r²SCAN predicts that MnBe2 (Fd-3m) (no spin) has a rigidity modulus of 175 GPa and an elastic modulus (E) of 406 GPa.
r²SCAN predicts that VC (P6₃/mmc) has a rigidity modulus of 243 GPa and an elastic modulus (E) of 581 GPa. In experiments on VC (Fm-3m), the shear modulus is 159 GPa and the Young's modulus is 434 GPa (297 K).
r²SCAN predicts that SrCN₂ (I4/mcm) has a rigidity modulus of 42 GPa and an elastic modulus (E) of 105 GPa.
r²SCAN gives YbMgGe (Pnma) a rigidity modulus of 42 GPa and an elastic modulus (E) of 101 GPa.